Mo3Al (space group Pm-3n), Mn on Mo's site, rich limits set by the pure elements or spontaneous vacancies, ignoring other compounds by optB86b-vdW on r²SCAN geometries (remark: not checked against measurements) => solution energy (Mo-rich, Mn from bulk Mn) 0.58 eV, solution energy (Al-rich, Mn from bulk Mn) 0.28 eV
hexagonal niobium disilicide (space group P6_222), interstitial In atom (In_i) by RPBE on r²SCAN geometries (remark: not checked against measurements; it pushes an atom of Si off its site) => solution energy (against bulk In) 4.84 eV
(001) face of bare monoclinic WO3, ordered monolayer of the phosphonic acid C6H6F9O3P (R-PO(OH)2 → RPO3H* + H*, R = 1H,1H,2H,2H-perfluorohexyl, H* on a surface anion), molecular coverage 1.84 nm⁻², 1 per periodic cell by rev-vdW-DF2 (remark: this kind of calculation missed its lab check; such tilts were far too large; protons moved, so the layer isn't quite the equation's product) => tilt of the tails from the surface normal 74 degrees
BMe3 adsorbed on bare monoclinic HfO2(-111), undissociated, 0.76 molecules/nm² by r²SCAN+rVV10 => shortest bond from adsorbate C to surface Hf 2.64 Å, shortest bond from adsorbate B to surface O 1.59 Å, largest change in B-C bond length on adsorption 0.073 Å, largest change in C-H bond length on adsorption 0.017 Å
CH2CNH on Al/Ru-terminated RuAl(110) by detailed balance with unit sticking on rev-vdW-DF2 (remark: this method missed its lab check on binding energies) => log10 of the desorption rate constant in s⁻¹ (200 °C) -8.6, log10 of the desorption rate constant in s⁻¹ (300 °C) -3.9, log10 of the desorption rate constant in s⁻¹ (400 °C) -0.7
Si_Al defect near the interface between amorphous Al2O3 and the amorphous SiO2 beneath it, z = 1.7 Å into a-Al2O3 (z = 0 at interface 2), bonding neighbors: 4 O by r2SCAN meta-GGA (remark: one site in one model; the glass itself may hold the carrier; includes a wider rearrangement of the stack; not converged with the cell's size; an unsure charge correction; the same calculation in HSE06 missed its lab check) => transition level above valence band of amorphous Al2O3 (+1/-1) 3.59 eV
adsorbate-free wurtzite-structure ZnO(10-10), ordered monolayer of the phosphonic acid C10H6F17O3P (R-PO(OH)2 → RPO3H* + H*, R = 1H,1H,2H,2H-perfluorodecyl, H* on a surface anion), molecular coverage 2.98 nm⁻², 1 per periodic cell by BEEF-vdW on rev-vdW-DF2 geometries (remark: this kind of calculation missed its lab check; such changes were mostly too negative) => change in work function on coating (the step in the vacuum level, with no band bending) 1.29 eV
m-zirconia, Nb–Y complex (NbZr–YZr), charge +1, spin 1/2, about C1 symmetry, nucleus: Zr with 7 O at 2.03 to 2.34 Å, 2.17 Å from the atom with the most spin by r²SCAN on HSE06 geometries (remark: the isotropic part is numerically unsure by about 3 MHz; the isotropic part lacks core polarization; in a test radical the isotropic part was over 25% off the all-electron value) => isotropic ⁹¹Zr hyperfine coupling a 9.07 MHz
TiSi2 (space group Cmcm), Re on Ti's site, rich limits set by the pure elements or spontaneous vacancies, ignoring other compounds by optB86b-vdW on r²SCAN geometries (remark: not checked against measurements) => solution energy (Ti-rich, Re from bulk Re) 2.38 eV, solution energy (Si-rich, Re from bulk Re) 0.68 eV
neutral aqueous hydrolysis of Si(OH)F2–OSiH3 (a cluster mimicking SiO2) at the Si–O bond, in neat water with 6 additional explicit waters, associative route by ωB97M-V/SMD//B3LYP-D4 (remark: this method missed its lab check) => electronic energy of the product complex relative to the separated reactants -39.2 kJ/mol
surface reaction SiHF2_ads → SiHF_ads + F_ads on single-crystal Pt(111) by rev-vdW-DF2 (remark: not checked against measurements) => reaction energy (each species adsorbed separately) 1.48 eV
Mg-for-Si substitution at the β-Si3N4(0001)/Si-terminated CoSi2(111) CSL interface, one solute atom per 0.49 nm², with Si3N4 strained -1.2% and -1.2% to fit a 4:1 surface-cell match at 0° rotation by RPBE (remark: not checked against measurements; an idealized interface, with no sites tried inside the Si3N4; depends on the coverage, as the cell is narrow) => segregation energy from a substitutional site in bulk CoSi2 (negative if bound) (most stable site) -0.45 eV
amorphous oxide with a metal composition of In:Ga:Zn = 2:1:3, Zn atom (bonded to 4 O; 2.44 Å from the defect) at an O vacancy holding two H (charge +2; as one H on metal and a hydroxyl; the missing O was bonded to 4 In; nearest metals In at 2.2 Å, In at 2.2 Å, In at 2.5 Å, Zn at 3.0 Å and In at 3.1 Å) by HSE06 on r²SCAN geometries (remark: such values missed their lab check; a learned potential made the glass; includes a lasting rearrangement of the glass) => quadrupole coupling C_Q of ⁶⁷Zn -22.4 MHz
Ni(iPr-dad) adsorbed on Al-terminated Ni2Al3(10-11), iPr-dad: 1,4-diisopropyl-1,4-diazabutadiene by rev-vdW-DF2 => net Bader charge on the adsorbate -3.06 e, work function change on adsorption (one adsorbate per 1.93 nm²) -0.45 eV, highest harmonic wavenumber of the adsorbate 3016 cm-1
cubic Sc2O3 (space group Ia-3), vacancy of Sc next to interstitial H, charge -2, C1 symmetry, local vibrational mode: the 3rd highest of 3, a bend or wag of H across its bond to O by r2SCAN meta-GGA => isotope shift of the harmonic wavenumber (¹⁸O in place of ¹⁶O at an O 0.98 Å from the defect's H) -3.2 cm-1
a shorted capacitor of tetragonal (P4mm) KNbO3 (001) between Co-ended CoAl(001) electrodes, 16 cation planes thick, ending in NbO2 below and KO above, CsCl-type CoAl strained to fit the film, abrupt single-domain model, polarized toward the top interface, planes counted from the interface that the polarization points away from by r²SCAN+rVV10 (remark: not checked against measurements) => out-of-plane polar cation-anion offset in cation plane 1 0.05 Å, out-of-plane polar cation-anion offset in cation plane 2 0.10 Å, out-of-plane polar cation-anion offset in cation plane 3 0.12 Å, out-of-plane polar cation-anion offset in cation plane 4 0.08 Å, out-of-plane polar cation-anion offset in cation plane 5 0.13 Å, out-of-plane polar cation-anion offset in cation plane 6 0.08 Å
amorphous oxide with a metal composition of In:Ga:Zn = 3:1:2, metal with a share of the trapped electrons at an O vacancy (charge 0) by HSE06 on r²SCAN geometries (remark: such values missed their lab check, which had only other elements; a learned potential made the glass; some sites may ionize in a larger cell; some sites include a lasting rearrangement of the glass) => size of the quadrupole coupling C_Q of ¹¹⁵In (mean over the 11 sites where it's bonded to 5 O) 198 MHz
peracetic acid oxidation of the Si–C bond of the low-k organosilicate model cluster Si(OH)2F–CH3 in water, 3 additional explicit water molecules, 1 M etchant, stepwise oxidation, alternative to the lowest pathway found by LC-ωPBE-D3(BJ)/SMD//B3LYP-D4 (remark: this method missed its lab check) => Gibbs energy barrier at 25 °C (largest rise from the reactants or any minimum reached first) 182.5 kJ/mol
indium zinc oxide (amorphous, 1 In per 3 Zn), O atom (bonded to 2 In and 1 Zn; to 2 In and 2 Zn without the defect; 1.64 Å from the defect) at interstitial H (charge +1; as a hydroxyl; nearest metals Zn at 2.2 Å, Zn at 2.5 Å, In at 2.7 Å, In at 2.8 Å and Zn at 2.8 Å) by r2SCAN meta-GGA (remark: not checked against measurements; a learned potential made the glass; without the cell's charged background, about 0.2 eV higher per unit of positive charge; with the core hole its sign may differ) => initial-state O 1s binding-energy shift (relative to its element's mean in the defect-free film) -0.15 eV, initial-state O 1s binding-energy shift (relative to the same atom without the defect) 0.08 eV
ZrO2 (Pca2₁) doped with Sn at 6.25% of the cation sublattice, (111) film, 0% biaxial strain, Zr30Sn2O64 SQS cell, homogeneous polarization switching via Pbcm with O crossing the cation planes by r2SCAN meta-GGA (remark: not checked against measurements) => switching barrier 147.2 meV per formula unit, energy of the reversed state relative to the start, with the dopants left in place 0.2 meV per formula unit, spontaneous polarization (half the charge switched along c) 70.9 μC/cm²
tetragonal GaAlSb2 (gallium aluminum antimonide) (space group P-4m2), Ba substituting for Al (BaAl), ordered phase of the alloy by r²SCAN+rVV10 => Bader charge of the Ba atom (defect charge 0) 1.27 e, Bader charge of the Ba atom (defect charge -1) 1.25 e
clean GaN(10-10), etch step *NH2 + *NH → *N + NH3(g) (NH3 forming from NH2 and a neighbouring NH; once the site has reacted with 3 HBr), computational cell spanning 0.99 nm² in the surface plane by r²SCAN+rVV10 (remark: the initial surface may have a lower form) => calculated gap of the thin slab with its surface states (before the step) 2.08 eV
Cl-modified Si(100) (10.2 Cl nm⁻² added to the bare p(2×2) buckled-dimer reconstruction), one impact of a neutral 15 eV Ar atom, impinging along the normal 0.1 Å from the top atom (Cl), path 0.10 Å from Cl raised 1.0 Å above the top and 1.68 Å from Si at the top, 0 K substrate by r²SCAN molecular dynamics (remark: one trajectory, not a mean) => kinetic energy of the atoms that stay (at the run's end, after 638 fs) 2.96 eV, gain in potential energy (at the run's end, after 638 fs) 6.86 eV, energy carried off by the damping that stands for the surrounding solid (at the run's end, after 638 fs) 5.01 eV
substitutional B on the Ta site in amorphous TaB2, mean value over the sites sampled by r2SCAN meta-GGA (remark: not checked against measurements; a learned potential made the glass; some hops differ from the host atom's; sites were chosen for an easy hop of the host's atom) => binding energy to a neighbouring Ta vacancy (positive if they attract) -0.03 eV
reaction Co(tmeda)(CH3)Cl* + H* → Co(tmeda)Cl* + CH4* on Al/Co-terminated CoAl(110), tmeda: tetramethylethylenediamine by optB88-vdW//rev-vdW-DF2 (remark: this method puts whole depositions too far uphill) => reaction energy (each species adsorbed separately) -0.58 eV
gaseous SbMe2(OiPr)⁻, doublet, anion of: isopropoxodimethylantimony by ωB97X-D3(BJ) (remark: the ion is at best metastable) => Hirshfeld charge on the Sb atom -0.02 e, Hirshfeld charge on each methyl ligand -0.21 e, Hirshfeld charge on the isopropoxo ligand -0.55 e, Hirshfeld spin population on the Sb atom 0.70, Hirshfeld spin population on each methyl ligand 0.06, Hirshfeld spin population on the isopropoxo ligand 0.18
cubic Sc-Al compound ScAl (space group Pm-3m), O–vacancy complex (O_i–V_Al) by LAK + defect scattering theory (remark: not checked against measurements) => residual resistivity in the dilute limit 19.5 μΩ cm per at.%
breaking of the Si-O bond in a cluster model of SiO2, SiF3-OSiH3, on reaction with H3PO4 in the aqueous phase, with 1 more explicit water and 1 M etchant, adduct-forming associative path by r²SCAN-D4/SMD//B3LYP-D4 (remark: this method missed its lab check) => Gibbs energy of the fourth intermediate relative to the separated reactants (adduct, 25 °C) 43.7 kJ/mol, Gibbs energy of the fifth transition state relative to the separated reactants (Si-O breaks, 25 °C) 55.6 kJ/mol, Gibbs energy of the product complex relative to the separated reactants (25 °C) 33.2 kJ/mol
reaction Ru(C6H6)(chd)* + O* → Ru(cyclo[CH2CHCHCHCHCH])(C6H6)* + OH* on Ru(10-11), chd: 1,3-cyclohexadiene by harmonic transition-state theory on optB88-vdW//rev-vdW-DF2 (remark: the same calculation in rev-vdW-DF2 missed its lab check on barriers; an adsorbate's ring lies on the surface, and has nearly left its metal) => log10 of the backward rate constant in s⁻¹ (300 °C, per site at unit coverages) -29.2
an adlayer of EtCp on Ir(100), 1.19 nm² cell by r²SCAN+rVV10//rev-vdW-DF2 (remark: not checked against measurements) => mean formation energy per adsorbate (0.8 per nm², against CH4(g) and H2(g)) 4.40 eV, mean formation energy per adsorbate (1.7 per nm², against CH4(g) and H2(g)) 4.47 eV, mean formation energy per adsorbate (2.5 per nm², against CH4(g) and H2(g)) 4.65 eV, mean formation energy per adsorbate (3.4 per nm², against CH4(g) and H2(g)) 5.00 eV
indium gallium oxide (amorphous, 1 In per 1 Ga), Ga atom (bonded to 4 O; 3.71 Å from the defect) at an O vacancy (charge 0; the missing O was bonded to 1 In and 2 Ga; nearest metals Ga at 1.4 Å, In at 1.9 Å, Ga at 2.2 Å, In at 3.6 Å and Ga at 3.7 Å) by HSE06 on r²SCAN geometries (remark: such values missed their lab check; a learned potential made the glass) => quadrupole coupling C_Q of ⁷¹Ga 34.1 MHz
polar tetragonal (P4mm) KNbO3(001) slab between the (001) faces of two short-circuited platinum electrodes, 16 cation planes thick, ending in NbO2 below and KO above, fcc Pt strained to fit the film, abrupt single-domain model, polarized toward the top interface, reached by spontaneous reversal from the opposite polarity, at the interface that the polarization points toward by r²SCAN+rVV10 (remark: not checked against measurements) => distance from the film's outermost cations to the electrode's first plane 2.59 Å, buckling of the electrode's first plane 0.43 Å, Bader charge of the nearer half of the electrode 0.20 e/nm², mean Bader charge of the film's outermost O -1.09 e, greatest height of the film's O beyond its outermost cations 0.14 Å